First-principles data

At the r2SCAN+rVV10 level, GeI2 (P-3m1) shows an exfoliation energy of 13.5 meV/Å², an exfoliation energy of 70 meV per atom and a single-layer ionization energy (IE) of 6.01 eV.
According to DFT-r2SCAN, a dilute Sb impurity in B20 FeGe (remark: it replaces Ge; with a chemical potential of 0.0 eV for the replaced atom) has an enthalpy of dissolution of the solute from its elemental form of 0.99 eV.
At the DFT-r2SCAN level, a (101̄2)-oriented SnAgY surface (P6₃mc) (terminated by a half layer of Ag over Sn and 2 Y and, on the other side, terminated by a half layer of Ag over Sn) shows an average surface formation energy of 1.15 J/m² and a mean tensile surface stress τ (in-plane average) of 0.8 N/m.
According to r2SCAN+U, the (001) surface of Ba3Mo2O7 (I4/mmm) (ending in O over Ba) has a directionally averaged tensile surface stress of 1.1 N/m.
According to DFT-HSE06, a (001)-oriented C₄H₁₄Br₄N₂Pb surface (P1̄) (terminated by 2 Br over 2 Pb, 2 Br, 2 H, 2 H and N, from the bulk band edges) has an E_vac − E_CBM of 3.14 eV.
According to r2SCAN+rVV10 with HSE06 band edges, the point defect F_O in PdSeO₃ (C2/m) (site 8j at 0.22 0.31 0.71, in equilibrium with the phases into which the crystal would decompose) has a defect formation enthalpy with the Fermi energy at midgap of 1.27 eV.
At the r2SCAN with HSE06 band edges level, the point defect N_S in wurtz-stannite HgCu₂SiS₄ (site 2a at 0 0.36 0.09) (remark: further charges may be stable) shows an unpaired electron count at charge 0 of 1 and an unpaired electron count at charge -1 of 0.00.
At the DFT-r2SCAN level, a (102̄)-oriented Lu₆Ge₄O₁₇ surface (P2/c) (terminated by O over a half layer of O and Lu) shows a surface energy γ of 1.20 J/m².
At the DFT-HSE06 level, interstitial N next to interstitial N in wurtzite AlN (P63mc) (remark: the host may rearrange around N_i–N_i(-4); N_i–N_i(-4) may not be converged) shows a charge-state transition level (-2/-4) referenced to the VBM of 5.20 eV and a charge-state transition level (-2/-4) under the CBM of 0.39 eV.
According to DFT-HSE06, the point defect Sn_In in InBiTeS₂ (P2₁/m) (remark: further charges may be stable) has a charge-state transition level (+1/-1) referenced to the VBM of 1.30 eV and a charge-state transition level (+1/-1) under the CBM of 0.31 eV.
At the DFT-r2SCAN level, a (111̄)-oriented ordered ZnSiAs₀.₅P₁.₅ surface (C2) (terminated by ZnP over SiP and, on the other side, terminated by ZnSiAsP over SiP) shows an average surface formation energy of 0.92 J/m², an energy separation of unfilled surface states below the conduction-band bottom of 0.66 eV and a mean tensile surface stress τ (in-plane average) of 0.8 N/m.
At the DFT-HSE06 level, Bi on Si's site next to interstitial C in diamond cubic Si (Fd-3m) (remark: the host may rearrange around Bi_Si–C_i(0)) shows a charge-state transition level (+1/0) referenced to the VBM of 0.63 eV and a charge-state transition level (+1/0) under the CBM of 0.52 eV.
According to DFT-r2SCAN, a (010)-oriented Al₄ZnBa₃ surface (Pmmn) (terminated by Ba over Al) has an outward displacement of the outermost Ba atoms relative to the slab centre of -0.27 Å.
According to DFT-r2SCAN, the random-alloy phase of Ca₂Ga₁.₇₈₆Al₀.₂₁₄O₅ (Ima2) has a mean nearest-neighbour Ga–O distance of 1.94 Å and a mean nearest-neighbour Al–O distance of 1.90 Å.
According to DFT-r2SCAN, interstitial vanadium diffusion in MoS₂ (P6₃/mmc) (bulk 2H, doubly positive, unpaired electrons: 3) (remark: r2SCAN's barrier changed by -0.14 eV from the smaller supercell to the larger, so it may not be converged in the cell's size) has a migration energy barrier E_m parallel to the (0 0 1) plane of 1.30 eV.
According to DFT-r2SCAN, a (110)-oriented OsBa₂LiO₆ surface (Fm3̄m) (terminated by 2 O over LiBa₂OsO₂) has an outward displacement of the outermost O atoms relative to the slab centre of -0.12 Å.